Calculated properties

According to DFT (PBEsol), F at the O position (FO) (site 6 of 6) in ordered Mg<sub>0.5</sub>Zn<sub>0.5</sub>O in No. 156 (1 in every 18 substituted) has a cell length a of 3.275 Å, a unit-cell edge length c of 15.61 Å, an average of the 4 shortest interatomic distances from the doping site of 2.178 Å and a relative change in volume per atom of 1.827 %.